Simulation summary

We ran AM05 on Hg2SiTe4 (I-42m, no. 121) and found that its E_form is -0.14 eV/atom. When CoRh3Bi4S4 (cobalt rhodium bismuth sulfide) (R3, no. 146) is calculated with PET-OMat-S (machine-learned potential), the E_form is -0.33 eV/atom. We ran OFR2 on Ba2Pd3SiZn4 (C222, no. 21) (remark: doubtful: it includes the strain energy of another functional's geometry) and found that its E_form is -0.42 eV/atom. We ran RPA@r²SCAN on V6MnCo (Pm-3) and found that its E_form is -0.14 eV/atom. We ran r2SCAN meta-GGA on Ca2ReO4 (I4/mmm) and found that its E_form is -2.44 eV/atom. We ran r2SCAN meta-GGA on Li4Ga2Al2Se3S5 (P1, no. 1) (remark: doubtful: it includes the strain energy of another functional's geometry) and found that its E_form is -1.28 eV/atom. We ran RPA@r²SCAN on RuNb3C2N2 (P3m1, no. 156) and found that its E_form is -0.39 eV/atom. We ran TM on the Zr-Hf-Co compound ZrHf4Co (P4/mmm, no. 123) (remark: doubtful: it includes the strain energy of another functional's geometry) and found that its E_form is -0.09 eV/atom. We ran HSE06 hybrid DFT on ScBi3Ti2O9 (scandium bismuth titanium oxide) (C2/m, no. 12) (remark: doubtful: it includes the strain energy of another functional's geometry) and found that its E_form is -2.11 eV/atom. When CaSO (Imm2, no. 44) is calculated with r2SCAN meta-GGA, the E_form is -1.90 eV/atom. When the Mg-Pd-Al compound Mg2PdAl (P6_3/mmc, no. 194) is calculated with HSE06 hybrid DFT, the E_form is -0.58 eV/atom. When Fe5PtPdNi3 (P4mm) is calculated with N12, the E_form is -0.01 eV/atom.